{"compound": "SrP8N14", "space_group": "Cmcm", "method": "r2SCAN", "n-type DOS effective mass [mₑ]": 1.2, "effective conduction band density of states (300 K) [cm^-3]": 3.2e+19, "energy difference between the first and second conduction bands [eV]": 0.09, "m_h [mₑ]": 3.2, "hole DOS effective mass [mₑ]": 2.9, "N_v at 300 K [cm^-3]": 1.3e+20}
{"compound": "Ti2PS", "space_group": "R3m", "method": "r2SCAN", "worst-axis ρ_0λ [×10⁻¹⁶ Ω m²]": 13.2}
{"compound": "(CH6N3)(BF4)", "space_group": "R3m", "method": "r2SCAN+rVV10", "B/G ratio": 2.76, "longitudinal speed of sound [km/s]": 4.14, "transverse speed of sound [km/s]": 2.05, "Debye-averaged speed of sound [km/s]": 2.30, "Debye temperature θ_D [K]": 334, "κ_ph,min [W/m-K]": 1.1}
{"compound": "C15H16N2O5S", "space_group": "P-1", "method": "r2SCAN+rVV10", "minimum carbon–hydrogen bond distance d_min [Å]": 1.08, "minimum carbon–oxygen bond distance d_min [Å]": 1.20, "minimum carbon–nitrogen bond distance d_min [Å]": 1.31, "distance between nearest carbon atoms [Å]": 1.36, "minimum carbon–sulfur bond distance d_min [Å]": 1.73}
{"compound": "CsLiY2Te4", "space_group": "Cmcm", "method": "r2SCAN+rVV10", "electric field gradient V_zz at Cs [×10²¹ V/m²]": -2.52, "Cs-site field-gradient asymmetry parameter": 0.62, "absolute value of the nuclear quadrupole coupling constant of cesium [MHz]": 0.209, "highest NQR transition frequency for Cs [MHz]": 0.043, "electric field gradient V_zz at Li [×10²¹ V/m²]": -0.054, "Li-site field-gradient asymmetry parameter": 0.56}
{"compound": "CsGdMgS3", "space_group": "Cmcm", "method": "r2SCAN+rVV10", "maximum spin moment within an atomic sphere [μB]": 6.97, "energy of the most stable non-altermagnetic spin configuration with respect to the most stable altermagnetic one [meV per magnetic atom]": -1.8}
{"compound": "SrNb2As2", "space_group": "I4/mmm", "method": "r2SCAN", "modulus of elasticity in shear [GPa]": 35.1, "Young's modulus [GPa]": 92.5, "Poisson ratio": 0.32, "theoretical density [g/cm3]": 6.34, "bulk modulus of elasticity [GPa]": 82.4, "A^U": 1.2}
{"compound": "RbReF6", "space_group": "R-3m", "method": "r2SCAN", "formation energy relative to the convex hull [meV per atom]": 0.0, "atomization energy per atom [eV per atom]": 4.34, "theoretical density [g/cm3]": 4.84, "heat of formation with spin-orbit effects included [eV per atom]": -2.639}
{"compound": "Sc4Rh7Si6", "space_group": "Im-3m", "method": "r2SCAN", "reflectivity at 450 nm [%]": 52, "reflectivity at 550 nm [%]": 50, "reflectivity at 633 nm [%]": 55, "reflectivity at 650 nm [%]": 55}
{"compound": "SrNiN3", "space_group": "C2/m", "method": "HSE06", "calculated minimum direct band gap [eV]": 1.82, "bandgap calculated with spin–orbit coupling (SOC) [eV]": 1.59}
{"compound": "SrPt2GaGe", "space_group": "P4/nmm", "method": "r2SCAN", "real part of the dielectric constant at a wavelength of 633 nm": -9.3, "ε_2 at 633 nm": 10}
{"compound": "Ni7InGe2", "space_group": "I4/mmm", "method": "r2SCAN", "minimum nickel–germanium bond distance d_min [Å]": 2.31, "minimum nickel–indium bond distance d_min [Å]": 2.61, "distance between nearest nickel atoms [Å]": 2.61}
{"compound": "Sr3ZrF10", "space_group": "Cmcm", "method": "r2SCAN", "⟨q_Bader⟩(Sr) [e]": 1.74, "⟨q_Bader⟩(Zr) [e]": 2.88, "⟨q_Bader⟩(F) [e]": -0.81}
{"compound": "KBiVBr6", "space_group": "P-31c", "method": "r2SCAN+U+rVV10", "formation energy relative to the convex hull [meV per atom]": 30, "theoretical density [g/cm3]": 4.27, "heat of formation with spin-orbit effects included [eV per atom]": -1.154}
{"compound": "GdVO3", "space_group": "Pc", "method": "r2SCAN+U", "compression modulus [GPa]": 132}
{"compound": "BaSrAu2In2", "space_group": "P-3m1", "method": "r2SCAN", "real part of the dielectric constant at a wavelength of 633 nm": -9.5, "ε_2 at 633 nm": 13}
{"compound": "PtAu4", "space_group": "I4/m", "method": "r2SCAN", "density of electronic states at ε_F [per eV per atom]": 0.30}
{"compound": "MnNi4Sn", "space_group": "C2/m", "method": "r2SCAN", "remark": "metallic, and in good metals electrons carry most of the heat", "B/G ratio": 2.48, "longitudinal speed of sound [km/s]": 5.33, "transverse speed of sound [km/s]": 2.73, "Debye-averaged speed of sound [km/s]": 3.06, "Debye temperature θ_D [K]": 393, "κ_ph,min [W/m-K]": 1.1}
{"compound": "Sr3CaBi2O9", "space_group": "P-1", "method": "r2SCAN", "elastic stiffness C11 [GPa]": 183, "elastic stiffness C12 [GPa]": 59.4, "elastic stiffness C13 [GPa]": 84.7, "elastic stiffness C22 [GPa]": 190, "elastic stiffness C23 [GPa]": 68.5, "elastic stiffness C33 [GPa]": 211}
{"compound": "CaMgSc4O8", "space_group": "R3m", "method": "r2SCAN with spin–orbit coupling", "hole-band spin splitting [meV]": 0.00, "conduction-band spin splitting Δ_c [meV]": 0.00}
{"compound": "Cs2SrAs2O7", "space_group": "C2/c", "method": "HSE06", "calculated band gap E_g [eV]": 5.80}
{"compound": "CaMgPtIn", "space_group": "Amm2", "method": "r2SCAN", "ΔE_f [eV per atom]": -0.78}
{"compound": "Ca2Pd5SnGe2", "space_group": "P4/mbm", "method": "r2SCAN", "spectral width of the indefinite-permittivity range [eV]": 0.00, "average interband ε₂ between 800 and 2500 nm": 41}
{"compound": "C16H14N2O10", "space_group": "P-1", "method": "r2SCAN+rVV10", "n(C 2p) per atom summed over filled states": 2.5, "occupied C 2p band centre relative to the VBM [eV]": -5.18, "n(H 1s) per atom summed over filled states": 0.5, "occupied H 1s band centre relative to the VBM [eV]": -6.62, "n(O 2p) per atom summed over filled states": 4.7, "occupied O 2p band centre relative to the VBM [eV]": -4.27}